Relaxed structures from a DFT study of Ta on Si's site at the C core of the Frank partial of vacancy type in SiC (P63mc)

They can include metastable forms and reference structures, such as a clean host or a free molecule. Learned potentials proposed many of the starting structures, and made any amorphous part.

The defect in the dipole's cell (C360Si359Ta, net moment 1 μB), relaxed in r2SCAN:
720
Lattice="15.9459 -19.0004 0.0069 16.0182 19.0004 0.1043 0 0 12.3107" pbc="T T T"
Si 19.475 -8.434 0.047
C 14.198 -6.482 0.048
C 21.253 -8.999 0.051
C 19.483 -6.547 0.068
Si 15.989 -5.927 0.064
Si 21.24 -5.864 0.071
C 16.036 -4.055 0.097
C 21.257 -4.001 0.089
C 10.718 -3.591 0.069
Si 17.807 -3.435 0.101
Si 12.639 -3.341 0.097
C 17.885 -1.565 0.134
Si 16.152 -0.934 0.146
Si 21.364 -0.905 0.132
C 9 2.828 0.123
C 19.492 3.422 0.139
Si 21.255 3.982 0.13
Si 16.036 4.056 0.142
C 10.689 5.59 0.114
Si 7.115 5.742 0.067
C 21.277 5.85 0.101
C 16.01 5.928 0.117
Si 12.458 6.37 0.115
Si 17.773 6.569 0.109
C 7.126 7.648 0.065
C 12.467 8.248 0.095
C 17.767 8.462 0.089
Si 10.66 8.679 0.086
Si 15.99 9.076 0.089
C 10.663 10.559 0.067
C 12.865 -1.53 0.164
Ta 10.871 -1.169 0.187
C 16.127 0.929 0.174
C 21.262 0.919 0.243
Si 14.398 1.55 0.193
Si 19.539 1.549 0.187
C 14.294 3.406 0.154
Si 10.739 3.732 0.152
C 11.07 0.852 0.287
Si 9.224 0.985 0.424
Si 6.319 0.24 1.235
C 4.473 -0.357 1.35
C 7.958 -3.321 1.423
Si 4.436 -2.306 1.425
Si 0.78 0.324 1.435
C 25.278 0.464 1.425
C 16.78 -16.752 1.476
C 18.616 -14.2 1.522
C 13.234 -14.032 1.507
Si 15.029 -13.486 1.517
Si 20.402 -13.518 1.549
C 15.042 -11.565 1.544
C 9.732 -11.09 1.521
Si 13.285 -10.818 1.539
C 7.945 -8.376 1.502
Si 11.513 -8.136 1.538
C 6.154 -5.678 1.479
Si 7.952 -5.232 1.473
C 2.617 -2.903 1.45
Si 27.187 0.529 1.518
C 6.342 2.283 1.48
Si 2.657 2.879 1.473
C 20.4 -11.59 1.574
Si 18.607 -10.996 1.562
C 18.599 -9.096 1.58
C 13.264 -8.919 1.555
C 23.925 -8.752 1.601
Si 16.832 -8.456 1.576
Si 22.119 -8.307 1.595
C 16.846 -6.566 1.6
C 22.119 -6.44 1.608
C 11.519 -6.237 1.554
Si 18.616 -5.936 1.61
Si 13.35 -5.835 1.594
Si 23.867 -5.709 1.602
C 18.651 -4.064 1.635
C 13.412 -3.985 1.646
C 23.846 -3.892 1.601
Si 15.206 -3.412 1.649
Si 20.405 -3.401 1.634
Si 25.496 -2.968 1.597
C 29.109 -2.935 1.577
Si 24.23 -1.087 1.56
C 30.893 -0.306 1.553
C 27.37 2.525 1.576
Si 29.185 3.027 1.585
Si 8.036 3.296 1.632
Si 23.882 3.793 1.586
C 8.029 5.205 1.615
C 23.935 5.649 1.598
Si 25.755 6.004 1.609
Si 9.777 6.092 1.643
Si 20.418 6.503 1.638
C 9.797 7.974 1.626
Si 7.982 8.371 1.605
C 15.121 8.42 1.632
C 20.416 8.39 1.621
Si 23.994 8.725 1.611
Si 13.328 8.94 1.629
Si 18.654 9.074 1.624
C 13.317 10.839 1.609
C 18.638 10.974 1.608
Si 11.509 11.299 1.604
Si 22.195 11.41 1.604
Si 16.854 11.631 1.606
C 11.494 13.213 1.593
C 16.836 13.553 1.588
Si 13.214 14.089 1.587
Si 18.629 14.171 1.581
Si 14.966 16.755 1.564
Si 9.746 -3.03 1.701
C 15.313 -1.552 1.701
C 20.497 -1.544 1.667
Si 13.598 -0.905 1.727
Si 18.744 -0.934 1.678
C 13.578 0.928 1.747
C 18.691 0.928 1.72
Si 16.963 1.562 1.712
C 11.679 3.302 1.701
C 16.896 3.439 1.683
C 22.095 3.359 1.671
Si 13.412 3.984 1.689
Si 18.646 4.053 1.676
C 13.37 5.835 1.658
C 18.641 5.931 1.65
Si 15.126 6.534 1.652
Si 11.836 1.486 1.798
Si 22.183 1.501 1.812
C 9.795 -1.156 1.933
C 8.676 -0.065 2.107
C 7.218 -0.54 2.647
Si 7.141 -2.502 2.922
Si 3.549 0.306 2.926
Si 24.471 1.268 2.924
C 14.042 -16.69 3.015
Si 15.868 -16.097 3.021
Si 8.844 -7.849 3.045
C 8.829 -5.944 3.024
Si 5.3 -4.951 3.013
C 5.324 -3.006 2.976
C 1.711 -0.325 2.963
C 3.581 2.237 3.004
Si 5.395 2.909 3.03
C 15.913 -14.17 3.051
Si 17.71 -13.555 3.065
Si 12.381 -13.295 3.05
C 17.717 -11.636 3.094
C 12.385 -11.377 3.073
Si 15.942 -10.968 3.089
Si 21.264 -10.887 3.121
Si 10.638 -10.565 3.063
C 15.936 -9.072 3.108
C 21.253 -9 3.129
C 10.601 -8.665 3.071
Si 14.181 -8.365 3.103
Si 19.475 -8.435 3.125
Si 24.798 -8.041 3.142
C 14.199 -6.486 3.128
C 19.483 -6.548 3.146
C 24.8 -6.172 3.14
Si 15.99 -5.93 3.144
Si 21.24 -5.864 3.149
Si 10.658 -5.576 3.104
Si 26.52 -5.263 3.138
Si 22.997 -3.311 3.14
C 26.494 -3.336 3.133
Si 28.157 -2.329 3.113
C 23.16 -1.42 3.123
C 28.07 -0.27 3.072
Si 29.956 0.354 3.092
C 24.705 3.099 3.108
Si 26.543 3.324 3.123
C 5.381 4.869 3.08
C 26.604 5.254 3.145
Si 7.116 5.742 3.142
Si 23.077 6.327 3.145
C 7.127 7.648 3.14
C 23.077 8.208 3.149
C 10.662 10.56 3.144
C 21.301 10.846 3.146
C 15.972 10.98 3.148
Si 14.172 11.552 3.145
Si 19.533 11.583 3.143
C 14.144 13.492 3.128
C 19.521 13.504 3.124
Si 15.923 14.187 3.124
C 15.898 16.116 3.105
Si 17.716 16.75 3.092
C 16.04 -4.061 3.18
C 21.257 -4.001 3.167
C 10.705 -3.708 3.163
Si 17.808 -3.436 3.182
Si 12.554 -3.334 3.18
C 17.889 -1.565 3.218
C 12.681 -1.508 3.242
Si 16.158 -0.93 3.234
Si 21.364 -0.905 3.21
C 8.985 2.868 3.203
C 14.295 3.411 3.233
C 19.493 3.422 3.217
Si 10.734 3.745 3.227
Si 21.255 3.982 3.208
Si 16.037 4.058 3.22
C 10.688 5.6 3.19
C 16.01 5.93 3.194
C 21.278 5.85 3.179
Si 12.458 6.374 3.192
Si 17.773 6.57 3.187
C 12.467 8.25 3.172
C 17.767 8.463 3.167
Si 10.659 8.68 3.163
Si 21.32 8.952 3.157
Si 15.991 9.077 3.167
Si 10.971 -0.864 3.35
C 16.128 0.932 3.255
C 21.263 0.919 3.321
Si 19.54 1.549 3.265
Si 14.399 1.555 3.275
C 11.029 0.917 3.362
Si 9.209 1.04 3.5
Si 6.322 0.236 4.316
C 4.475 -0.357 4.434
Si 7.962 -5.223 4.546
C 7.99 -3.31 4.49
C 2.617 -2.903 4.529
Si 4.438 -2.306 4.505
Si 0.78 0.324 4.513
C 25.279 0.464 4.502
C 16.78 -16.752 4.554
C 18.616 -14.2 4.6
C 13.234 -14.033 4.585
Si 15.03 -13.487 4.595
Si 20.403 -13.518 4.627
C 15.042 -11.567 4.622
C 9.732 -11.092 4.599
Si 18.607 -10.996 4.64
Si 13.286 -10.821 4.616
C 13.266 -8.926 4.633
C 7.943 -8.383 4.582
Si 11.515 -8.147 4.619
C 11.521 -6.262 4.636
C 6.16 -5.672 4.558
Si 24.231 -1.087 4.638
C 30.893 -0.306 4.631
Si 27.188 0.529 4.597
C 6.341 2.285 4.561
Si 2.657 2.879 4.552
Si 14.966 16.755 4.642
C 20.401 -11.59 4.652
C 18.599 -9.097 4.658
C 23.925 -8.751 4.679
Si 16.832 -8.457 4.654
Si 22.119 -8.307 4.673
C 16.847 -6.568 4.679
C 22.119 -6.44 4.685
Si 18.616 -5.937 4.688
Si 13.343 -5.832 4.668
Si 23.867 -5.709 4.68
C 18.653 -4.065 4.714
C 13.399 -3.98 4.71
C 23.847 -3.892 4.679
Si 15.191 -3.416 4.719
Si 20.406 -3.402 4.713
Si 9.807 -3.007 4.705
Si 25.496 -2.968 4.674
C 29.109 -2.934 4.655
C 20.499 -1.544 4.746
C 27.37 2.524 4.654
Si 29.185 3.027 4.663
Si 8.03 3.312 4.713
C 22.096 3.359 4.749
Si 23.882 3.794 4.663
C 8.026 5.217 4.697
C 23.935 5.649 4.675
C 13.371 5.841 4.736
C 18.642 5.932 4.728
Si 25.755 6.003 4.687
Si 9.776 6.096 4.721
Si 15.127 6.537 4.73
Si 20.419 6.504 4.716
C 9.797 7.977 4.704
Si 7.982 8.372 4.683
C 15.122 8.422 4.71
C 20.417 8.39 4.699
Si 23.993 8.722 4.69
Si 13.329 8.941 4.707
Si 18.655 9.074 4.702
C 13.317 10.84 4.687
C 18.639 10.975 4.686
Si 11.508 11.299 4.681
Si 22.198 11.413 4.682
Si 16.854 11.631 4.683
C 11.494 13.213 4.671
C 16.837 13.554 4.665
Si 13.214 14.089 4.665
Si 18.63 14.172 4.659
C 15.28 -1.552 4.76
Si 13.556 -0.912 4.787
Si 18.746 -0.933 4.757
C 13.565 0.927 4.817
C 18.692 0.929 4.799
Si 16.964 1.565 4.79
C 11.679 3.323 4.776
C 16.897 3.441 4.761
Si 13.413 3.993 4.766
Si 18.647 4.055 4.753
C 9.943 -1.179 4.896
Si 11.83 1.514 4.872
Si 22.185 1.502 4.89
C 8.759 -0.069 5.133
C 7.273 -0.553 5.695
Si 7.166 -2.503 5.983
C 1.712 -0.324 6.042
Si 3.552 0.306 6.004
Si 24.471 1.269 6.001
C 14.042 -16.69 6.093
Si 15.869 -16.097 6.098
C 15.913 -14.17 6.129
Si 17.71 -13.555 6.143
Si 12.381 -13.296 6.128
Si 10.637 -10.568 6.142
Si 8.845 -7.85 6.121
C 8.831 -5.945 6.1
Si 5.305 -4.948 6.089
C 5.337 -3.002 6.051
C 3.581 2.238 6.082
Si 5.396 2.91 6.108
C 17.717 -11.636 6.172
C 12.385 -11.378 6.151
Si 15.942 -10.969 6.166
Si 21.264 -10.886 6.2
C 15.936 -9.072 6.186
C 21.253 -8.999 6.206
C 10.6 -8.672 6.151
Si 14.18 -8.365 6.179
Si 19.475 -8.435 6.203
Si 24.798 -8.041 6.22
C 14.198 -6.485 6.203
C 19.484 -6.549 6.223
C 24.8 -6.172 6.218
Si 15.988 -5.93 6.219
Si 21.24 -5.865 6.227
Si 10.66 -5.574 6.173
Si 26.52 -5.263 6.216
C 21.259 -4.002 6.244
C 10.71 -3.709 6.221
Si 22.997 -3.312 6.218
C 26.494 -3.336 6.211
Si 28.157 -2.329 6.191
C 23.162 -1.42 6.2
C 28.07 -0.27 6.15
Si 29.956 0.355 6.17
C 24.705 3.099 6.185
Si 26.543 3.324 6.201
C 5.381 4.87 6.159
C 26.604 5.254 6.223
Si 7.114 5.747 6.223
Si 23.077 6.326 6.223
C 7.127 7.652 6.221
C 23.077 8.206 6.228
C 17.767 8.463 6.244
Si 10.659 8.681 6.242
Si 21.321 8.953 6.234
Si 15.991 9.078 6.245
C 10.662 10.56 6.222
C 21.302 10.847 6.223
C 15.972 10.98 6.226
Si 14.172 11.552 6.222
Si 19.535 11.584 6.221
C 14.145 13.493 6.206
C 19.524 13.506 6.201
Si 15.923 14.187 6.201
C 15.899 16.116 6.183
Si 17.717 16.751 6.17
C 16.035 -4.059 6.252
Si 17.804 -3.436 6.256
Si 12.552 -3.334 6.252
C 17.878 -1.564 6.289
C 12.693 -1.509 6.326
Si 16.142 -0.932 6.3
Si 21.367 -0.905 6.287
C 16.124 0.931 6.328
Si 14.394 1.553 6.346
Si 19.542 1.55 6.342
C 8.986 2.865 6.275
C 14.294 3.41 6.308
C 19.493 3.423 6.294
Si 10.733 3.749 6.304
Si 21.255 3.982 6.285
Si 16.036 4.058 6.297
C 10.688 5.603 6.269
C 21.278 5.85 6.256
C 16.01 5.931 6.272
Si 12.458 6.376 6.27
Si 17.773 6.57 6.264
C 12.467 8.252 6.25
Si 10.987 -0.858 6.372
C 11.046 0.927 6.436
C 21.265 0.919 6.399
Si 9.224 1.029 6.553
Si 6.346 0.236 7.384
C 4.487 -0.355 7.507
C 16.78 -16.752 7.632
C 6.161 -5.673 7.635
Si 7.963 -5.224 7.62
C 7.992 -3.315 7.565
C 2.621 -2.902 7.605
Si 4.444 -2.304 7.577
Si 0.78 0.324 7.591
C 25.278 0.464 7.58
C 6.346 2.285 7.637
Si 2.658 2.879 7.629
C 18.616 -14.199 7.678
C 13.234 -14.033 7.663
Si 15.03 -13.487 7.673
Si 20.403 -13.518 7.705
C 15.042 -11.567 7.7
C 20.401 -11.59 7.73
C 9.732 -11.092 7.679
Si 18.607 -10.996 7.718
Si 13.286 -10.821 7.694
C 18.599 -9.097 7.735
C 13.266 -8.926 7.71
Si 16.832 -8.457 7.731
C 7.944 -8.383 7.66
Si 11.515 -8.147 7.695
C 11.521 -6.262 7.711
Si 13.343 -5.832 7.742
Si 9.81 -3.008 7.741
C 29.109 -2.934 7.733
Si 24.231 -1.087 7.716
C 30.893 -0.306 7.708
Si 27.187 0.529 7.674
C 27.37 2.525 7.732
Si 29.185 3.027 7.741
Si 23.882 3.794 7.741
C 11.494 13.213 7.748
C 16.838 13.554 7.743
Si 13.214 14.089 7.742
Si 18.632 14.173 7.735
Si 14.966 16.756 7.72
C 23.925 -8.752 7.757
Si 22.119 -8.307 7.751
C 16.847 -6.568 7.754
C 22.119 -6.44 7.763
Si 18.616 -5.937 7.764
Si 23.867 -5.709 7.757
C 18.653 -4.065 7.788
C 13.4 -3.981 7.785
C 23.847 -3.892 7.757
Si 15.192 -3.417 7.794
Si 20.406 -3.402 7.788
Si 25.496 -2.968 7.753
C 15.283 -1.553 7.837
C 20.499 -1.544 7.819
Si 18.747 -0.933 7.827
Si 8.033 3.309 7.786
C 16.896 3.441 7.837
C 22.096 3.359 7.827
Si 13.414 3.994 7.843
Si 18.647 4.054 7.83
C 8.027 5.215 7.774
C 23.935 5.649 7.753
C 13.372 5.842 7.813
C 18.642 5.932 7.806
Si 25.755 6.004 7.765
Si 9.777 6.095 7.801
Si 15.127 6.537 7.808
Si 20.419 6.504 7.793
C 9.797 7.977 7.784
Si 7.982 8.372 7.762
C 15.122 8.422 7.787
C 20.417 8.39 7.776
Si 23.994 8.722 7.768
Si 13.329 8.941 7.785
Si 18.655 9.075 7.779
C 13.317 10.84 7.765
C 18.639 10.975 7.763
Si 11.508 11.299 7.759
Si 22.199 11.413 7.76
Si 16.855 11.632 7.761
C 9.942 -1.176 7.899
Si 13.561 -0.913 7.858
C 13.571 0.927 7.896
C 18.692 0.929 7.873
Si 11.838 1.517 7.944
Si 16.964 1.565 7.863
C 11.681 3.325 7.855
Si 22.184 1.502 7.968
C 8.763 -0.068 8.197
C 7.28 -0.559 8.768
Si 7.162 -2.505 9.05
C 5.336 -3.003 9.126
C 1.714 -0.324 9.118
Si 3.555 0.307 9.078
Si 24.471 1.269 9.079
C 14.041 -16.69 9.171
Si 15.868 -16.097 9.176
C 15.913 -14.17 9.207
Si 17.71 -13.555 9.22
Si 12.381 -13.295 9.206
C 17.717 -11.636 9.25
C 12.385 -11.377 9.229
Si 15.942 -10.968 9.244
Si 10.638 -10.566 9.221
C 10.601 -8.666 9.231
Si 8.844 -7.849 9.198
C 8.829 -5.945 9.178
Si 10.658 -5.577 9.242
Si 5.304 -4.95 9.165
C 28.069 -0.27 9.228
Si 29.956 0.355 9.247
C 3.583 2.238 9.159
Si 5.398 2.908 9.184
C 5.381 4.869 9.237
Si 17.719 16.751 9.246
Si 21.264 -10.887 9.278
C 15.936 -9.071 9.263
C 21.253 -9 9.284
Si 14.18 -8.366 9.255
Si 19.475 -8.435 9.28
Si 24.798 -8.041 9.297
C 14.199 -6.486 9.278
C 19.483 -6.548 9.301
C 24.8 -6.172 9.296
Si 15.99 -5.931 9.295
Si 21.24 -5.864 9.304
Si 26.52 -5.263 9.294
C 16.04 -4.061 9.325
C 21.257 -4.001 9.321
C 10.709 -3.709 9.281
Si 17.808 -3.436 9.33
Si 12.556 -3.336 9.322
Si 22.996 -3.311 9.295
C 26.494 -3.336 9.289
Si 28.157 -2.329 9.269
C 23.16 -1.42 9.278
C 24.705 3.099 9.263
Si 26.543 3.324 9.278
C 26.604 5.254 9.301
C 10.689 5.598 9.349
Si 7.116 5.741 9.302
C 16.01 5.93 9.35
C 21.278 5.85 9.334
Si 23.077 6.327 9.301
Si 12.459 6.373 9.349
Si 17.773 6.569 9.342
C 7.127 7.647 9.3
C 23.078 8.208 9.307
C 12.468 8.25 9.328
C 17.767 8.463 9.322
Si 10.659 8.679 9.32
Si 21.32 8.952 9.312
Si 15.991 9.077 9.322
C 10.662 10.559 9.3
C 21.302 10.846 9.3
C 15.972 10.98 9.304
Si 14.172 11.552 9.3
Si 19.534 11.584 9.298
C 14.145 13.492 9.283
C 19.524 13.506 9.279
Si 15.923 14.188 9.278
C 15.9 16.116 9.26
C 17.891 -1.565 9.36
C 12.688 -1.511 9.403
Si 10.98 -0.858 9.375
Si 16.161 -0.93 9.366
Si 21.364 -0.905 9.364
C 16.129 0.932 9.402
Si 19.54 1.549 9.419
Si 14.4 1.555 9.42
C 8.989 2.863 9.35
C 14.295 3.41 9.385
C 19.492 3.422 9.372
Si 10.737 3.743 9.385
Si 21.255 3.982 9.363
Si 16.037 4.057 9.374
C 11.05 0.918 9.507
C 21.262 0.919 9.476
Si 9.232 1.035 9.616
Si 6.336 0.235 10.462
C 7.966 -3.327 10.645
C 4.483 -0.357 10.583
C 16.78 -16.752 10.708
C 13.234 -14.032 10.74
C 7.946 -8.376 10.741
C 6.156 -5.677 10.714
Si 7.955 -5.235 10.698
C 2.62 -2.902 10.683
Si 4.442 -2.306 10.654
Si 0.78 0.324 10.667
C 25.277 0.464 10.658
C 6.346 2.281 10.716
Si 2.657 2.879 10.706
C 18.616 -14.199 10.755
Si 15.029 -13.486 10.75
Si 20.402 -13.518 10.782
C 15.041 -11.565 10.777
C 20.4 -11.59 10.807
C 9.732 -11.091 10.756
Si 18.607 -10.996 10.795
Si 13.285 -10.818 10.772
C 18.599 -9.096 10.813
C 13.265 -8.919 10.789
C 23.925 -8.752 10.835
Si 16.832 -8.456 10.809
Si 22.12 -8.307 10.828
Si 11.514 -8.137 10.776
C 16.846 -6.566 10.833
C 22.119 -6.44 10.841
C 11.52 -6.239 10.793
Si 18.616 -5.936 10.842
Si 13.35 -5.835 10.817
Si 23.867 -5.709 10.835
C 23.846 -3.891 10.834
Si 9.772 -3.031 10.756
Si 25.496 -2.967 10.83
C 29.109 -2.935 10.81
C 9.803 -1.171 10.808
Si 24.23 -1.087 10.793
C 30.893 -0.306 10.785
Si 27.187 0.529 10.752
C 27.37 2.524 10.81
Si 29.185 3.027 10.818
Si 23.882 3.793 10.819
C 23.935 5.649 10.831
Si 25.755 6.004 10.843
Si 7.982 8.371 10.84
Si 23.994 8.725 10.848
C 13.317 10.839 10.843
C 18.639 10.974 10.84
Si 11.509 11.299 10.837
Si 22.196 11.41 10.838
Si 16.854 11.631 10.839
C 11.495 13.213 10.826
C 16.837 13.554 10.82
Si 13.214 14.089 10.82
Si 18.63 14.172 10.813
Si 14.967 16.756 10.797
C 18.651 -4.064 10.867
C 13.412 -3.985 10.851
Si 15.207 -3.414 10.865
Si 20.405 -3.401 10.867
C 15.317 -1.553 10.896
C 20.498 -1.544 10.899
Si 13.605 -0.909 10.914
Si 18.744 -0.934 10.907
Si 16.963 1.562 10.942
Si 8.037 3.295 10.869
C 11.68 3.298 10.936
C 16.895 3.439 10.916
C 22.095 3.359 10.904
Si 13.412 3.983 10.922
Si 18.646 4.053 10.908
C 8.03 5.205 10.855
C 13.37 5.834 10.891
C 18.641 5.931 10.883
Si 9.777 6.091 10.88
Si 15.126 6.533 10.885
Si 20.418 6.503 10.871
C 9.797 7.974 10.862
C 15.121 8.42 10.865
C 20.416 8.39 10.854
Si 13.328 8.94 10.863
Si 18.654 9.074 10.857
C 13.582 0.925 10.969
C 18.691 0.928 10.952
Si 11.841 1.479 11.028
Si 22.183 1.501 11.046
C 8.737 -0.096 11.289
C 7.254 -0.569 11.853
Si 7.147 -2.514 12.139
C 14.042 -16.69 12.248
Si 5.298 -4.954 12.244
C 5.328 -3.008 12.207
C 1.711 -0.325 12.194
Si 3.55 0.307 12.155
Si 24.47 1.269 12.158
C 3.581 2.238 12.236
Si 15.868 -16.097 12.253
C 15.913 -14.17 12.284
Si 17.71 -13.555 12.298
Si 12.381 -13.294 12.284
C 17.716 -11.635 12.327
C 12.385 -11.375 12.306
Si 15.942 -10.968 12.321
Si 10.637 -10.565 12.297
C 15.936 -9.07 12.341
C 10.601 -8.665 12.306
Si 14.181 -8.363 12.334
Si 8.853 -7.84 12.278
C 8.844 -5.918 12.258
Si 10.668 -5.536 12.329
Si 28.158 -2.329 12.346
C 28.07 -0.27 12.305
Si 29.956 0.355 12.325
Si 5.395 2.909 12.262
C 24.705 3.099 12.341
C 5.38 4.869 12.314
C 15.899 16.116 12.337
Si 17.717 16.751 12.324
Si 21.264 -10.887 12.355
Si 24.798 -8.041 12.375
C 24.8 -6.172 12.373
Si 26.52 -5.263 12.371
Si 22.996 -3.311 12.373
C 26.494 -3.336 12.367
C 23.159 -1.42 12.356
Si 26.543 3.324 12.356
C 26.604 5.254 12.379
Si 23.077 6.326 12.378
C 23.076 8.207 12.383
Si 21.319 8.951 12.39
C 21.3 10.845 12.378
C 15.972 10.979 12.381
Si 14.172 11.552 12.378
Si 19.532 11.582 12.376
C 14.145 13.492 12.361
C 19.52 13.504 12.356
Si 15.923 14.187 12.356
